Computed values

1. Hf₃ZrCN₂(11-20) slab (R3m), 6.4 Å film: DFT (LDA) (remark: doubtful: it includes the strain energy of another functional's geometry) surface energy σ 3.01 J/m2
2. L12 AuCu₃(3 1 1) slab (Pm-3m), 6.7 Å film: DFT-r2SCAN surface energy σ 1.59 J/m2
3. TiW₃N₄(1 0 0) slab (Imm2), 5.7 Å film: SevenNet-0 (machine-learned potential) surface energy σ 1.39 J/m2
4. Co2PdSi2 (P4/mbm), (100) surface, 6.6 Å film: PBEsol+SOC (remark: doubtful: it includes the strain energy of another functional's geometry) surface energy σ 2.53 J/m2
5. CaCO₃(0 0 1) slab (P-1), 12.5 Å film: DFT-PBEsol surface energy σ 0.37 J/m2; vs expt.: CaCO3 (R-3c): surface energy 0.23 J/m² (single crystal, solid-vapour)
6. CaZnSn(0 0 1) slab (Pnma), 4.0 Å film: DFT-PBEsol surface energy σ 0.83 J/m2
7. GaAlBAs₃(1 0 0) slab (Imm2), 9.4 Å film: HISS (remark: doubtful: it includes the strain energy of another functional's geometry) surface energy σ 0.80 J/m2
8. Mn3Ge (Pm-3m), (311) surface, 6.5 Å film: DFT-r2SCAN (remark: doubtful) surface energy σ 1.47 J/m2